First-principles data

According to SCAN, AlBPSb [Pm] (remark: doubtful: the k-mesh, or the interpolation on it, may be too coarse) has a density of states within about 0.2 eV of the Fermi energy of 0.092 states/eV per atom.
At the DFT-PBEsol level, tetragonal ditantalum silicide (Ta2Si) [I4/mcm] (+0.8% uniaxial strain parallel to [110]) shows a density of states within about 0.2 eV of the Fermi energy of 0.559 states/eV per atom, a strain energy per atom of 0.918 meV/atom and a stress along the uniaxial loading direction (positive for tension) of 2.450 GPa.
According to DFT-HSE06, tetragonal UCoP2 [P4/nmm] (+2% uniaxial strain parallel to [001]) has a density of states within about 0.2 eV of the Fermi energy of 0.387 states/eV per atom, a spin polarisation near the Fermi level of -5.30 % and a largest atomic spin magnetic moment of 1.826 μB.
According to HSEsol, orthorhombic TaNbPd4 [Cmmm] (biaxially strained by -1% in the (001) plane) has a density of states within about 0.2 eV of the Fermi energy of 0.340 states/eV per atom, a strain energy per atom of 4.999 meV/atom and an average in-plane stress (σ_xx + σ_yy)/2 (tensile > 0) of -5.213 GPa.
According to MS-B86bl, tetragonal BaLaC [P4/nmm] has a density of states within about 0.2 eV of the Fermi energy of 0.829 states/eV per atom.
At the vdW-DF-cx level, cubic La3RuSn [Pm-3m] (external pressure of 2 GPa) shows a density of states within about 0.2 eV of the Fermi energy of 0.569 states/eV per atom.
According to DFT-PBEsol, Sc3VRu4 [R-3m] has a density of states within about 0.2 eV of the Fermi energy of 0.570 states/eV per atom.
At the vdW-DF-cx level, trigonal Ru2AgCu5 [P3m1] (+1.5% uniaxial strain parallel to [0001]) shows a density of states within about 0.2 eV of the Fermi energy of 0.805 states/eV per atom.
At the DFT-r2SCAN level, TlGeTe3 [P21/m] shows a density of states within about 0.2 eV of the Fermi energy of 0.370 states/eV per atom.
According to DFT-r2SCAN, tetragonal Au3In4Sn [P4mm] (in the Cu3In4Sn lattice) (remark: doubtful) has a density of states within about 0.2 eV of the Fermi energy of 0.356 states/eV per atom.
According to BLYP, tetragonal BaCdPt [P4/nmm] (remark: doubtful) has a density of states within about 0.2 eV of the Fermi energy of 0.303 states/eV per atom.
At the DFT-r2SCAN level, Ba2HfNbO6 [Fm-3m] (+2% biaxial strain in the (111) plane) shows a density of states within about 0.2 eV of the Fermi energy of 0.250 states/eV per atom and an average in-plane stress (σ_xx + σ_yy)/2 (tensile > 0) of 6.111 GPa.